{"compound": "Hf1 In3 Mg2", "space_group": "Cmmm, No. 65", "method": "r²SCAN", "C11 [GPa]": 123, "C12 [GPa]": 39.7, "C13 [GPa]": 46.7, "C22 [GPa]": 115, "C23 [GPa]": 50.6, "C33 [GPa]": 118}
{"compound": "Ba2AgGa", "space_group": "R3m", "method": "r²SCAN+rVV10", "C11 [GPa]": 41.4, "C12 [GPa]": 13.7, "C13 [GPa]": 8.2, "C33 [GPa]": 12.3, "C44 [GPa]": 2.4, "C14 [GPa]": 1.3}
{"compound": "Al1 Cr1 Ru2", "space_group": "P4/mmm, No. 123", "method": "r²SCAN", "C11 [GPa]": 410, "C12 [GPa]": 148, "C13 [GPa]": 152, "C33 [GPa]": 389, "C44 [GPa]": 161, "C66 [GPa]": 151}
{"compound": "Ru2 Ta3 W1", "space_group": "Imma, No. 74", "method": "r²SCAN", "C44 [GPa]": 106, "C55 [GPa]": 137, "C66 [GPa]": 110}
{"compound": "Rb2TiSe2S", "space_group": "P-1", "method": "r²SCAN+rVV10", "C44 [GPa]": 12.0, "C55 [GPa]": 5.3, "C66 [GPa]": 3.5, "C14 [GPa]": 0.8, "C15 [GPa]": -0.2, "C16 [GPa]": -0.2}
{"compound": "Sc3AlGe2", "space_group": "Immm", "method": "r²SCAN", "C44 [GPa]": 60.9, "C55 [GPa]": 42.3, "C66 [GPa]": 98.7}
{"compound": "C₉H₆N₃O₇Tb", "space_group": "P1̄, No. 2", "method": "r²SCAN+rVV10", "C11 [GPa]": 47.6, "C12 [GPa]": 31.3, "C13 [GPa]": 21.4, "C22 [GPa]": 70.2, "C23 [GPa]": 25.0, "C33 [GPa]": 73.9}
{"compound": "Ba3 O8 Ti3", "space_group": "P1̄, No. 2", "method": "r²SCAN+U", "C24 [GPa]": -21.4, "C25 [GPa]": -3.0, "C26 [GPa]": 1.7, "C34 [GPa]": -18.2, "C35 [GPa]": -2.5, "C36 [GPa]": 3.8}